{"formula": "(1 1 0)-oriented Al1 Ir1 Li1 Ta1 surface", "sg": "F-43m", "case": "15.1 Å film", "xc": "r²SCAN", "surface energy γ [J/m^2]": 2.46}
{"formula": "NiWO4", "sg": "P2/c", "case": "(010) surface, 5.6 Å film", "xc": "MACE-MPA-0 (machine-learned potential)", "remark": "not the ground state", "surface energy γ [J/m^2]": 1.04}